Computed values

Within CCSD(T)//ωB97X-D3(BJ), the gas-phase dissociation SbOBr2 → SbBr2 + O (remark: not checked against measurements) is found to have a ΔE$_{diss}$(0 K) of 2.91 eV.

the bimolecular step Ti(N(CH$_3$)$_2$)2Cl$_2$(ad) + AlI$_3$(ad) → Ti(N(CH$_3$)$_2$)2Cl(ad) + AlClI$_3$(ad) on the Al-terminated Al$_3$Ti(110) slab was studied in optB88-vdW//rev-vdW-DF2 (remark: the same calculation in rev-vdW-DF2 missed its lab check; the program warned about an electronic state; only an estimate, as no saddle converged; further bonds break past the saddle), where its E$_{TS}$ − E$_{IS}$, with the reactants adsorbed separately as the initial state equals 1.34 eV.

Within scalar-relativistic ωB97M-V, an isolated neutral K–Tc atom pair (spin treatment: unrestricted, state: lowest found) (remark: unlike r2SCAN's) is found to have a number of spin-up minus spin-down electrons with the atoms 0.35 Å apart of 2, a number of spin-up minus spin-down electrons with the atoms 1 Å apart of 0.00, a number of spin-up minus spin-down electrons with the atoms 1.5 Å apart of 2, a number of spin-up minus spin-down electrons with the atoms 1.6 Å apart of 2 and a number of spin-up minus spin-down electrons with the atoms 2 Å apart of 2.

the gas-phase ligand exchange Pt(CH3)2(cod) + AlH3 → PtH(CH3)(cod) + AlH2(CH3) (cod: 1,5-cyclooctadiene) was studied in r2SCAN-D4//ωB97X-D3(BJ) (remark: not checked against measurements), where its enthalpy of reaction at 298 K equals -41.1 kJ/mol.